Simulation summary

With r²SCAN, we obtain for Fe$_5$Ge$_2$ (space group C2/m, no. 12) a maximum atomic magnetic moment μ$_{max}$ of 2.74 Bohr magnetons, a spontaneous magnetization of 1.75 T, a magnitude of the spin polarisation of the Fermi-level density of states of 39 % and a magnetic energy difference ΔE = E$_{other}$ − E$_{FM}$ (lowest-energy other order) of 73 meV per magnetic atom. With r2SCAN+rVV10, we obtain for scheelite-type sodium yttrium molybdate (space group I$\bar{4}$, no. 82) a G of 41 GPa and a Young's modulus E of 108 GPa. Calculations on Fe$_{13}$Zn$_3$ (space group Amm2, no. 38) with r²SCAN yield a volume of 12.0 Å³ per atom. With GGA-PBEsol, we obtain for TiVP (space group Pnma, no. 62) a phonon-limited electrical resistivity at room temperature in the lowest-resistivity direction of 29.32 μΩ cm, a resistivity anisotropy ρ$_{max}$/ρ$_{min}$ of 1.38, a ρ$_{ph}$(77 K) from Ziman's resistivity formula of 2.22 μΩ cm, a phonon-limited TCR at room temperature of 0.422 % per K, a τ$_{Drude}$(300 K) of 17.5 fs and a plasma frequency (PBEsol) of 2.90 eV. With HSE, we obtain for Pr$_3$O$_4$Br (space group Cmcm, no. 63) (remark: 4f levels left out) a calculated direct band gap of 5.24 eV. With HSE, we obtain for ilmenite-type ZnMnO$_3$ a birefringence Δn (λ = 248 nm, HSE06 bands) of 0.243 and a HSE06 refractive index at 248 nm of 2.96. Calculations on Au$_3$In$_2$ (space group P$\bar{3}$m1, no. 164) with r²SCAN yield a mass per unit volume of 12.85 g cm⁻³, a formation energy with respect to competing phases of 7 meV atom⁻¹, a cohesive energy of the solid of 3.23 eV per atom and a D(E$_F$) of 0.26 per eV per atom. With r²SCAN, we obtain for K$_2$PbO$_3$ (potassium plumbate) (space group Cmc2$_1$, no. 36) a lattice thermal conductivity along the most conductive direction at room temperature (BTE, r2SCAN) of 2.59 W/m·K.